crystal	space group	case	measured	functional	result
Cu₂Au₂YSr	P-3m1	-	-	HSE06 hybrid DFT	density of states within about 0.2 eV of the Fermi level 0.617 states/eV per atom
Si₃Se₄	C2/m	-	-	DFT (PBEsol)	density of states within about 0.2 eV of the Fermi level 0.280 states/eV per atom
BiBaSe₃	C2/m	-	-	DFT (PBEsol)	calculated smallest direct gap 1.012 eV
AlN (aluminum nitride)	F-43m	-3% uniaxial strain along [110]	unstrained AlN (zinc blende, F-43m): band gap 5.34 eV (indirect)	DFT (PBEsol)	calculated band gap 2.94 eV
AgV₃	Cmmm	on the lattice of Mo3Ag	-	DFT (PBEsol)	density of states within about 0.2 eV of the Fermi level 1.226 states/eV per atom; mean Fermi velocity 2.461 10⁵ m/s
Al₂InN₃	P-3m1	at 6 GPa	-	r2SCAN meta-GGA	calculated band gap 3.38 eV
Hf₂MgO₅	Cmcm	-	-	HSE06 hybrid DFT	calculated smallest direct gap 6.450 eV
Pb₂HgI₄	C2/m	-	-	vdW-DF3-opt2	hole mass (harmonic mean over directions) 0.653 m_e
Al₄Zn₃Sr₂Si	P-4m2	-	-	DFT (PBEsol)	lowest optical phonon at the zone centre (negative if imaginary) -55.41 cm⁻¹
Zn₃BeS₄	P-43m	-	-	r2SCAN meta-GGA	lattice constant a 5.259 Å; density 3.806 g/cm³; mean distance to the nearest neighbour 2.213 Å; mean distance from Zn to its 4 nearest neighbours 2.324 Å
Cu₇Ge	Fm-3m	-	-	DFT (PBEsol)	calculated band gap 0.00 eV
AlB₂PAs₂	Imm2	-1% uniaxial strain along [010]	-	DFT (PBEsol)	calculated band gap 0.51 eV
TaGa₂SbO₈	Cmmm	-	-	LC-ωPBE	calculated smallest direct gap 9.234 eV
AlGaIn₃Sb₅	R3m	+4.5% shear strain between [0001] and [1-100]	-	r2SCAN meta-GGA	mean distance to the nearest neighbour 2.728 Å; shortest distance from Sb to its first shell of neighbours 2.659 Å; longest distance from Sb to its first shell of neighbours 2.842 Å
C54-titanium disilicide	-	-1.2% uniaxial strain along [001]	-	DFT-LDA	density of states within about 0.2 eV of the Fermi level 0.369 states/eV per atom
rhombohedral tungsten disulfide	-	at 1.5 GPa	WS2 (3R, R3m) at ambient pressure: optical gap 2.07 eV	DD-r²SCANH	calculated band gap 1.40 eV